With DFT-PBE, we obtain for ScFe2Ge2 (No. 57) a ΔE_f of -0.46 eV atom⁻¹. With DFT-r2SCAN, we obtain for CeCdF6 (No. 11) (spin-restricted) a shear modulus of 31.8 GPa and a Young's modulus E of 82.7 GPa.